Simulation summary

Within PBEsol on HSE06 geometries, a Zr-for-Si substitution in α-quartz silicon(IV) oxide in #154 (charge -1, spin 1/2, about C2 symmetry, nucleus: O with 2 Si at 1.61 to 1.63 Å, 3.42 Å from the atom with the most spin, mean of 2 alike) (remark: a lower, rearranged state exists) is found to have a ¹⁷O hyperfine coupling (A_xx + A_yy + A_zz)/3 of -11.8 MHz, an anisotropic ¹⁷O hyperfine coupling constant b (A∥ = a + 2b) of -0.41 MHz, a ¹⁷O quadrupole coupling constant of -5.04 MHz and a net unpaired spin inside the atomic Voronoi polyhedron of 0.009 electrons. A Ru interstitial defect in monoclinic hafnium(IV) oxide (charge -1, spin 1/2, about C1 symmetry, nucleus: O with 3 Hf at 2.03 to 2.12 Å, 2.85 Å from the atom with the most spin) was studied in PBEsol on HSE06 geometries (remark: this charge is never the stable one), where its ¹⁷O hyperfine coupling (A_xx + A_yy + A_zz)/3 equals -15.8 MHz, its anisotropic ¹⁷O hyperfine coupling constant b (A∥ = a + 2b) equals -6.85 MHz, its ¹⁷O quadrupole coupling constant equals -0.48 MHz and its net unpaired spin inside the atomic Voronoi polyhedron equals 0.055 electrons.